compound; space group; theory; result
trigonal BaCs3H9Mg2; P-3m1; r2SCAN + spin-orbit coupling; "valence spin splitting 0.00 meV; valence spin splitting coefficient α 0.00 eV Å; conduction spin splitting 0.00 meV; conduction spin splitting coefficient α 0.00 eV Å"
orthorhombic F5NaSe; Pnma; r2SCAN + spin-orbit coupling; "valence spin splitting 0.00 meV; valence spin splitting coefficient α 0.00 eV Å; conduction spin splitting 0.00 meV; conduction spin splitting coefficient α 0.00 eV Å"
rhombohedral AsS3Tl3; R3m; r2SCAN + spin-orbit coupling; "valence spin splitting 0.00 meV; conduction spin splitting 6 meV; conduction spin splitting coefficient α 0.21 eV Å"
monoclinic InTe (indium monotelluride); C2/m; r2SCAN + spin-orbit coupling; "valence spin splitting 0.00 meV; valence spin splitting coefficient α 0.00 eV Å; conduction spin splitting 0.00 meV; conduction spin splitting coefficient α 0.00 eV Å"
C17H10ClN3O2; P-1; r2SCAN + spin-orbit coupling; "valence spin splitting 0.00 meV; valence spin splitting coefficient α 0.00 eV Å; conduction spin splitting 0.00 meV; conduction spin splitting coefficient α 0.00 eV Å"
rhombohedral Cd3Cl8Hg; R-3m; r2SCAN + spin-orbit coupling; "valence spin splitting 0.00 meV; valence spin splitting coefficient α 0.00 eV Å; conduction spin splitting 0.00 meV; conduction spin splitting coefficient α 0.00 eV Å"
monoclinic HfPoSe4; P2/m; r2SCAN + spin-orbit coupling; "valence spin splitting 0.00 meV; valence spin splitting coefficient α 0.00 eV Å; conduction spin splitting 0.00 meV; conduction spin splitting coefficient α 0.00 eV Å"
trigonal As2HgO6; P-31m; r2SCAN + spin-orbit coupling; "valence spin splitting 0.00 meV; valence spin splitting coefficient α 0.00 eV Å; conduction spin splitting 0.00 meV; conduction spin splitting coefficient α 0.00 eV Å"
rhombohedral Ba2S6TiZr; R-3m; r2SCAN + spin-orbit coupling; "valence spin splitting 0.00 meV; valence spin splitting coefficient α 0.00 eV Å; conduction spin splitting 0.00 meV; conduction spin splitting coefficient α 0.00 eV Å"
trigonal F6LiSiTl; P312; r2SCAN + spin-orbit coupling; "valence spin splitting 2 meV; conduction spin splitting 4 meV; conduction spin splitting coefficient α 0.09 eV Å"
trigonal Br6MgRbY; P-31c; r2SCAN + spin-orbit coupling; "valence spin splitting 0.00 meV; valence spin splitting coefficient α 0.00 eV Å; conduction spin splitting 0.00 meV; conduction spin splitting coefficient α 0.00 eV Å"
LaAlWO6; P312; r2SCAN + spin-orbit coupling; "valence spin splitting 23 meV; valence spin splitting coefficient α 0.20 eV Å; conduction spin splitting 3 meV; conduction spin splitting coefficient α 0.06 eV Å"
orthorhombic Au2CaGeSe4; I222; r2SCAN + spin-orbit coupling; "valence spin splitting 28 meV; valence spin splitting coefficient α 0.19 eV Å; conduction spin splitting 2 meV; conduction spin splitting coefficient α 0.12 eV Å"
triclinic C12H21N2NaS; P-1; r2SCAN + spin-orbit coupling; "valence spin splitting 0.00 meV; valence spin splitting coefficient α 0.00 eV Å; conduction spin splitting 0.00 meV; conduction spin splitting coefficient α 0.00 eV Å"
monoclinic C16H14N2O; P2_1/m; r2SCAN + spin-orbit coupling; "valence spin splitting 0.00 meV; valence spin splitting coefficient α 0.00 eV Å; conduction spin splitting 0.00 meV; conduction spin splitting coefficient α 0.00 eV Å"
monoclinic Cu2S3Te; Cc; r2SCAN + spin-orbit coupling; "valence spin splitting 7 meV; valence spin splitting coefficient α 0.15 eV Å; conduction spin splitting 100 meV"